With HISS, we obtain for the Si-C pair (Si_{Hf}–C_{O}) in monoclinic HfO2 (4-fold Hf-coordinated O site, mean distance 2.20 Å, total magnetic moment 1 μB for q = -1 and 0 μB for q = -2) (remark: one charge is never the lowest (negative U); such values missed their lab check) a relaxation energy (charge -1, from the geometry of charge -2) of 1.15 eV, a Huang Rhys factor (charge -1, from the geometry of charge -2) of 30, an effective phonon energy (charge -1, along the -1/-2 configuration coordinate) of 32 meV, a relaxation energy (charge -2, from the geometry of charge -1) of 1.15 eV, a Huang Rhys factor (charge -2, from the geometry of charge -1) of 29 and an effective phonon energy (charge -2, along the -1/-2 configuration coordinate) of 33 meV.